formula & space group & theory & phonon energy at which the cumulative resistivity at 77 K reaches 50% of its total [meV] \\
\hline
Zn2Au2Pd & R-3m & r²SCAN & 4.7 \\